Computed values

According to r²SCAN+U, CoTaO4 (space group P2/c) has an electron mass (at 22° from [101]) of 1.3 m_e, an electron mass (along b) of 1.8 m_e and an electron mass (at 17° from [10−1]) of 4.7 m_e.

At the r2SCAN level, KTl(SeH)2 (space group I4/m) shows an electron mass (in the ab plane) of 0.29 m_e and an electron mass (along c) of 0.27 m_e.

At the r²SCAN+rVV10 level, 2H-CrS2 (space group P63/mmc) shows an electron mass (in the ab plane) of 2.8 m_e and an electron mass (along c) of 15 m_e.

At the r2SCAN level, Li3Tl3PdO8 (space group R-3m) shows an electron mass (in the ab plane) of 0.47 m_e and an electron mass (along c) of 0.45 m_e.